Au4Se4IBr3 (P1)
functional: DD-PBE0
calculated bandgap: 1.03 eV

HgPO2I (P21/m)
functional: r²SCAN+rVV10
cell volume per atom: 20.2 Å3/atom

Ba2AgSi (R3m)
functional: r2SCAN
heat of formation: -0.36 eV atom⁻¹

Zn2SnS4 (I-4)
functional: LDA
elastic-constant Debye temperature T_D: 312.5 K

FeNi2Se4 (C2/m)
functional: WC
density of states N(E) averaged over approximately E_F ± 0.2 eV: 0.742 states/eV per atom
spin polarization P close to the Fermi level: -20.84 %
max. atomic spin moment m_s: 2.725 μ_B

SrAl2S4 (I422), +1.6% biaxial strain in the (110) plane
functional: PBEsol+D3(BJ)
E(ε) − E(0): 3.760 meV atom⁻¹
average in-plane stress (σ_xx + σ_yy)/2 (tensile > 0): 1.669 GPa

LaYH4 (P4/mmm), 1 + 1 superlattice
functional: PBEsol
elastic-constant Debye temperature T_D: 419.8 K

ZrWCoSi2 (I-4m2), -3% biaxial strain in the (110) plane
functional: PBEsol+DMFT
largest screened d-shell local moment in the paramagnetic phase: 0.494 μ_B
max. d-shell μ_inst: 1.480 μ_B
QP mass enhancement: 1.412